DFT results

one Sn atom on free-standing monolayer 1T-PtSe2 with two Se vacancies, one in each face and as close as they can be by HSE06+rVV10 on r2SCAN+rVV10 geometries (remark: the same calculation in r2SCAN+rVV10 missed its lab check; may not be converged) → binding energy (at its deepest site, against the free atom, positive if bound) 4.47 eV, energy relative to the free atom (at the transition state for passing through) -3.22 eV, energy relative to an adatom on the pristine sheet (at its deepest site) -2.87 eV, energy relative to an adatom on the pristine sheet (at the transition state for passing through) -1.62 eV
low-density a-InGaZnO4 (ρ = 5.53 g/cm³), 96 O atoms, quenched sample no. 6, free of defects by DFT-r2SCAN (remark: not checked against measurements; a learned potential made the glass) → mean initial-state O 1s binding-energy shift (of the 6 bonded to 2 Ga and 1 Zn, relative to the mean of all) -0.03 eV, mean initial-state O 1s binding-energy shift (of the 7 bonded to 1 Ga and 2 Zn, relative to the mean of all) -0.34 eV, mean initial-state O 1s binding-energy shift (of the 11 bonded to 2 In and 1 Ga, relative to the mean of all) 0.04 eV, mean initial-state O 1s binding-energy shift (of the 6 bonded to 2 In, 1 Ga and 1 Zn, relative to the mean of all) -0.04 eV, mean initial-state O 1s binding-energy shift (of the 6 bonded to 2 In and 1 Zn, relative to the mean of all) -0.18 eV, mean initial-state O 1s binding-energy shift (of the 7 bonded to 2 In and 2 Zn, relative to the mean of all) -0.03 eV
metathesis reaction MoO2I2 + SiH2Cl2 → MoH(O)2I + SiHCl2I in the gas phase by ωB97X-D3(BJ) → Mo-I distance (reacting bond in the first reactant) 2.57 Å, Mo-I Mayer bond order (reacting bond in the first reactant) 1.12, Hirshfeld charge on the Mo in the first reactant 0.75 e, Si-H distance (reacting bond in the second reactant) 1.47 Å, Si-H Mayer bond order (reacting bond in the second reactant) 0.94, Hirshfeld charge on the Si in the second reactant 0.35 e
C9La7Os4 in C2/m, structure optimized with r2SCAN, axes chosen so that a > c > b by DFT-r2SCAN → product ρλ of resistivity and mean free path (constant mean free path, from the conductivity's mean over directions) 61.9 ×10⁻¹⁶ Ω m²
gaseous GeH(vinyl), name: hydrido(vinyl)germanium by ωB97M-V//ωB97X-D3(BJ) → change in the cation's energy on relaxing from the neutral's geometry (the cation is rearranged) -1.61 eV, change in the anion's energy on relaxing from the neutral's geometry -0.05 eV
Al(C2H5)2Cp adsorbed on Al/Ir-terminated IrAl(110) by rev-vdW-DF2 (remark: this method missed its lab check) → formation energy (against Al(C2H5)2Cp(g)) -3.30 eV, formation energy (against Al(s), CH4(g) and H2(g)) 5.33 eV
a-InGaZnO (In:Ga:Zn = 10:1:1), In atom (bonded to 6 O; 3.59 Å from the defect) at an O vacancy holding one H (charge +1; as H on metal; the missing O was bonded to 2 In and 1 Ga; nearest metals Ga at 2.0 Å, In at 2.4 Å, In at 2.7 Å, In at 3.1 Å and In at 3.3 Å) by DFT-r2SCAN (remark: such values missed their lab check, which had only other elements; a learned potential made the glass) → quadrupole coupling C_Q of ¹¹⁵In -198 MHz, field-gradient asymmetry η 0.72
the gas-phase reaction Rh(MeCp)(chd) → Rh(cyclo[CH2CHCHCHCHCH]) + MeCpH, MeCpH: 1-methylcyclopentadiene, chd: 1,3-cyclohexadiene by r2SCAN+rVV10//PBE0-D3(BJ) (remark: the same calculation in ωB97M-V missed its lab check on main-group barriers; the saddle lies below the separated products) → activation enthalpy at 298 K (one step) 263.6 kJ/mol
zinc blende AlN doped with 41.7% Lu on the cation sites, stress-free, Al28Lu20N48 SQS supercell, one configuration by HSE06 on r2SCAN+rVV10 geometries (remark: not checked against measurements) → highest filled level relative to the wurtzite phase's (aligned at the anions) -0.03 eV, lowest empty level relative to the wurtzite phase's (aligned at the anions) -0.36 eV
As2Ir2La in P4/nmm, r2SCAN lattice parameters and atomic positions by LAK + Boltzmann transport with a constant mean free path (remark: the same calculation in r2SCAN missed its lab check) → ordinary weak-field Hall coefficient at 295 K (negative if electron-like) (field along a) 2.00 ×10⁻¹⁰ m³/C, ordinary weak-field Hall coefficient at 295 K (negative if electron-like) (field along c) 5.21 ×10⁻¹⁰ m³/C, ordinary weak-field Hall coefficient at 295 K (negative if electron-like) (averaged over directions) 3.07 ×10⁻¹⁰ m³/C
amorphous SiO2 with 4.1 OH per nm², C atom (in C3H7ClSi; bonded to 2 H and 2 C) of the adsorbed product of the step O-H* + O-Si(nPr)Cl2* → (O)2Si(nPr)Cl* + HCl (earlier: Si(nPr)Cl3 binds at O-H and loses Cl as HCl), coverage 0.69 per nm² by r2SCAN ΔSCF on r2SCAN+rVV10 geometries (remark: its lab check passed, but had no case like this; one small patch, and a learned potential made the glass; the surface is metastable, as it has a lower form; the product may have lower forms) → core-level C 1s binding energy (from the vacuum level of the adsorbate-free surface, calibrated to one measured line) 290.48 eV
the reaction Rh(acac)(cod)* → Rh(CH3C(O)CHC(CH2)O)(cod)* + H* on Rh(111) precovered with 10.2 Si per nm², 1.57 nm² cell, acac: acetylacetonate, cod: 1,5-cyclooctadiene by harmonic transition-state theory on rev-vdW-DF2 (remark: this method missed its lab check on clean surfaces' barriers; a bond is so stretched that an adsorbate may be little more than its pieces; an adsorbed state may be short-lived; the barrier may be far too high, as the path may not begin at the reactant's lowest pose; only an estimate, as no saddle converged; may be too fast, as any rise to the separated fragments isn't counted) → log10 of the forward rate constant in s⁻¹ (200 °C) -0.9, log10 of the forward rate constant in s⁻¹ (300 °C) 1.4, log10 of the forward rate constant in s⁻¹ (400 °C) 3.0
H2O2 on mixed F/NH-terminated β-Si3N4(0001), 6.0 F and 6.0 NH per nm², molecular adsorbate, areal density 0.67 nm⁻² by r2SCAN+rVV10 → shortest hydrogen bond (O-H···F, from the adsorbate's H to the acceptor) 1.89 Å, largest change in O-H bond length on adsorption 0.005 Å, largest change in O-O bond length on adsorption 0.000 Å
the reaction CH3Br* → CH3* + Br* on N-terminated ε-TaN(10-11) by r2SCAN+rVV10//rev-vdW-DF2 (remark: not checked against measurements) → reaction energy (each species adsorbed separately) -2.66 eV
gas-phase dissociative electron attachment e⁻ + HfMeF → HfF + CH3⁻ by r2SCAN-D4//ωB97X-D3(BJ) (remark: not checked against measurements; the spin-orbit correction may lower a closed shell slightly too much) → thermochemical threshold energy at 0 K 3.07 eV
the reaction BH2* → BH* + H* on Mo(110) by RPBE//rev-vdW-DF2 → activation barrier from the adsorbed reactant 0.38 eV